Calculations on interstitial Co in 3C-SiC (F-43m) (charge -1, no free-carrier scattering, 1e20 defects/cm³) with PBEsol (partly with r²SCAN force constants) + T-matrix and Boltzmann transport (remark: the same calculation in r2SCAN missed its lab check on dopants that give free carriers; the defect's scattering is probably a little low; may not be converged in the phonon mesh) yield a κL at 200 K of 301 W m-1 K-1, a κL at 400 K of 164 W m-1 K-1 and a κL at 600 K of 116 W m-1 K-1.